First-principles data

When MnSnO4 (Pbcn, orthorhombic) is calculated with r2SCAN+rVV10, the net magnetization is 0.00 μB per atom.